DFT results

When Fe3Al [Fm-3m] (+2% biaxial strain in the (001) plane) is calculated with HSE12s (remark: doubtful: the cells may be in different spin or electronic states, so their differences needn't come from the stated change; without LO-TO splitting), the highest-frequency Γ mode without LO–TO splitting is 345 cm^-1. When SnGe5P6 [Cm] is calculated with DFT (LDA), the density of states N(E) averaged over approximately E_F ± 0.4 eV is 0.079 states/eV per atom. When Ga4BAs5 [I-4m2] (+2% axial strain in the [100] direction) is calculated with CHGNet 0.3.0 (machine-learned potential), the volume is 21.4 Å3/atom. When NaPH2 (sodium phosphanide) [Imm2] is calculated with PET-MAD-S 1.6 (machine-learned potential) (remark: without LO-TO splitting), the highest-frequency Γ mode without LO–TO splitting is 2352 cm^-1.